Simulation summary

CsCu2S2 in Pnnm; r2SCAN+rVV10; V/N 22.2 Å³ per atom
LaSbSe in I4/mmm, No. 139; DFT (PBEsol); V/N 27.1 Å³ per atom
CuBe$_2$BS$_4$ in I$\bar{4}$, No. 82; HSE06 hybrid DFT; V/N 14.3 Å³ per atom
Bi1 F2 H1 O1 in Cc, #9; r2SCAN meta-GGA; V/N 12.8 Å³ per atom
Ca$_2$Pt$_2$Ge in Immm, No. 71; r2SCAN meta-GGA; V/N 21.0 Å³ per atom
BaAu$_4$Sn$_{12}$ in Im$\bar{3}$, No. 204; r2SCAN meta-GGA; V/N 26.6 Å³ per atom
SrGeSe$_2$ in Cc, No. 9; r2SCAN+rVV10; V/N 28.7 Å³ per atom
NaBi$_3$O$_4$I$_2$ in Amm2, No. 38; r2SCAN meta-GGA; V/N 21.6 Å³ per atom
Ca$_3$Y$_5$Cu$_2$Zn$_2$ in P4/mmm, No. 123; r2SCAN meta-GGA; V/N 27.4 Å³ per atom
Ta$_9$O$_{21}$(PO$_4$) in I$\bar{4}$, No. 82; r2SCAN meta-GGA; V/N 13.3 Å³ per atom
KBa2NH2 in R-3m; r2SCAN meta-GGA; V/N 22.8 Å³ per atom
KIrS$_2$ in R$\bar{3}$m, No. 166; r2SCAN meta-GGA; V/N 20.0 Å³ per atom
Ti$_2$GeO$_6$ in C2/m, No. 12; r2SCAN meta-GGA; V/N 10.5 Å³ per atom
LaYCd2In2 in P3m1; DFT (PBEsol); V/N 25.5 Å³ per atom
Li$_2$Nb$_3$Si$_4$ in Amm2, No. 38; DFT (PBEsol); V/N 14.1 Å³ per atom
TaH2 in P63mc; DFT (PBEsol); V/N 7.5 Å³ per atom